Calculated properties

MACE-MPA-0 (machine-learned potential) gives ordered Ga0.5Al0.5As (P3m1) (P3m1 site ordering, fraction of unlike pairs = 17%) a ΔE relative to the P3m1 ordered structure (33% unlike pairs) of 0.132 meV per atom.
HSE06 predicts that ordered Sn0.25Si0.25Ge0.5 (P3m1) (P3m1 site ordering, fraction of unlike pairs = 17%) (remark: doubtful: it includes the strain energy of another functional's geometry) has a ΔE relative to the P3m1 ordered structure (33% unlike pairs) of -1.072 meV per atom.
PW91 gives InAlGaP3 (P3m1) (P3m1 site ordering, fraction of unlike pairs = 50%) (remark: doubtful: it includes the strain energy of another functional's geometry) a ΔE relative to the P3m1 ordered structure (33% unlike pairs) of -7.701 meV per atom.
SevenNet-l3i5 (machine-learned potential) gives Zn2MgO3 (P63mc) a ΔE relative to the P3m1 ordered structure (33% unlike pairs) of 0.004 meV per atom.
HSE06 predicts that MgCd2Se3 (P3m1) (P3m1 order with 17% unlike pairs) (remark: doubtful: it includes the strain energy of another functional's geometry) has a ΔE relative to the P3m1 ordered structure (33% unlike pairs) of -0.232 meV per atom.
PBE predicts that GaAlN2 (P3m1) (P3m1 order with 17% unlike pairs) (remark: doubtful: it includes the strain energy of another functional's geometry) has a ΔE relative to the P3m1 ordered structure (33% unlike pairs) of -0.947 meV per atom.
r2SCAN predicts that Zn3S2Se (P63mc) has a ΔE relative to the P3m1 ordered structure (33% unlike pairs) of 0.051 meV per atom.
PBE gives ZnCoO2 (P3m1) (P3m1 site ordering, fraction of unlike pairs = 17%) (remark: doubtful: it includes the strain energy of another functional's geometry) a ΔE relative to the P3m1 ordered structure (33% unlike pairs) of -7.330 meV per atom.